Calculated properties

When an O atom (bonded to 1 In and 3 Zn; 3.12 Å from the defect) at interstitial H (charge -1; as H on metal; nearest metals Zn at 1.6 Å, In at 1.9 Å, Zn at 2.4 Å, Zn at 3.1 Å and Zn at 3.4 Å) in amorphous In-Zn oxide (In:Zn = 1:3) is calculated with r2SCAN (remark: not checked against measurements; a learned potential made the glass; usually not the lowest form at this charge; without the cell's charged background, about 0.2 eV higher per unit of positive charge; with the core hole its sign may differ), the initial-state O 1s core-level binding energy shift relative to the O average in the defect-free film is -0.20 eV and the initial-state oxygen 1s core-electron binding energy minus that of the same atom without the defect is 0.02 eV.

We ran r2SCAN on an O atom (bonded to 2 In and 2 Zn; 2.98 Å from the defect) at an O vacancy (charge 0; the missing O was bonded to 2 In and 2 Zn; nearest metals In at 1.5 Å, Zn at 1.9 Å, Zn at 2.4 Å, In at 2.5 Å and Zn at 2.9 Å) in In-Zn-O in the amorphous phase (In:Zn at. ratio 1:2) (remark: not checked against measurements; a learned potential made the glass; includes a lasting rearrangement of the glass; with the core hole its sign may differ) and found that its initial-state O 1s core-level binding energy shift relative to the O average in the defect-free film is -0.04 eV and its initial-state oxygen 1s core-electron binding energy minus that of the same atom without the defect is 0.10 eV.

When an O atom (bonded to 3 In and 1 Zn; 3.23 Å from the defect) at an O vacancy (charge +2; the missing O was bonded to 1 In and 2 Ga; nearest metals Ga at 1.9 Å, In at 2.0 Å, Ga at 2.2 Å, In at 2.9 Å and Ga at 3.6 Å) in a-In–Ga–Zn–O with cation ratio In:Ga:Zn = 2:3:1 is calculated with r2SCAN (remark: not checked against measurements; a learned potential made the glass; includes a lasting rearrangement of the glass; without the cell's charged background, about 0.2 eV higher per unit of positive charge; with the core hole its sign may differ), the initial-state O 1s core-level binding energy shift relative to the O average in the defect-free film is -0.32 eV and the initial-state oxygen 1s core-electron binding energy minus that of the same atom without the defect is -0.03 eV.

When an O atom (bonded to 1 In and 3 Zn; 2.69 Å from the defect) at an O vacancy holding one H (charge -1; as H on metal; the missing O was bonded to 2 In and 1 Zn; nearest metals In at 1.7 Å, Zn at 1.8 Å, In at 2.6 Å, Zn at 2.8 Å and In at 3.0 Å) in In-Zn-O in the amorphous phase (In:Zn at. ratio 1:5) is calculated with r2SCAN (remark: not checked against measurements; a learned potential made the glass; it may ionize in a larger cell; metals trap two of the electrons, and in HSE06 such forms are almost never as stable as charge +1; without the cell's charged background, about 0.2 eV higher per unit of positive charge; with the core hole its sign may differ), the initial-state O 1s core-level binding energy shift relative to the O average in the defect-free film is -0.06 eV and the initial-state oxygen 1s core-electron binding energy minus that of the same atom without the defect is -0.34 eV.